First-principles data

| Formula | Space group | System | Method | Remark | Result |
|---|---|---|---|---|---|
| TiHg | P4/nmm, no. 129 | - | r²SCAN | - | lowest zone-centre optic mode frequency (negative when imaginary) 33.70 cm^-1 |
| Sr2Cu2MgO2S2 | I4/mmm | - | r²SCAN | - | E_f -1.9 eV atom⁻¹ |
| KRbH₂I₄ | I422, no. 97 | - | RPA@r2SCAN | - | ΔE_mix vs. I4/mcm RbHI₂ and I4/mcm KHI₂ 2.688 meV per atom |
| InAlSe₃ | Cc, no. 9 | - | B1WC | - | theoretical band gap 2.1 eV |
| CuGaC4N4 | P-43m | - | GLLB-SC | - | theoretical band gap 5.6 eV |
| Ti4ZrRh | P4/mmm | - | PET-OMat-S (machine-learned potential) | - | C44 51.02 GPa; VRH Poisson's ratio 0.339; longitudinal wave speed c_L in a polycrystal 5.187 km s⁻¹; v_t (polycrystal) 2.560 km s⁻¹; θ_D^el 330.1 K |
| AgCu2 | P63/mmc | - | GGA-PBEsol | - | theoretical band gap 0.0 eV |
| InRuIrSn | Imm2, no. 44 | - | PBEsol+DMFT | - | largest lasting magnetic moment of any d shell in the paramagnetic regime 0.157 Bohr magnetons; highest instantaneous on-site magnetic moment of the d electrons 1.437 Bohr magnetons; mass enhancement factor 1.143 |
| ZnTiN2 | I-42d | +1.5% biaxial strain in the (001) plane | r²SCAN | - | unit-cell parameter a 4.652 Å; c lattice constant 8.965 Å; ρ_calc 4.837 g/cm³; mean nearest-neighbor separation 1.960 Å; distance from titanium to the closest atom in its first coordination shell 1.928 Å; maximum distance from Ti to its first-shell neighbors 1.928 Å |
| TaCoCu₄ | F-43m, no. 216 | - | HSE | doubtful: a missing or small moment may come from starting with too little spin, or none | mean atomic volume 12 A^3/atom |
| K₂HgSnSe₄ | I-42m, no. 121 | -1.5% equibiaxial strain in (001) | r²SCAN | - | lowest zone-centre optic mode frequency (negative when imaginary) 36.87 cm^-1 |
| CsZnAs | P4/nmm, no. 129 | - | PET-OMAD-S (machine-learned potential) | - | mean atomic volume 27 A^3/atom |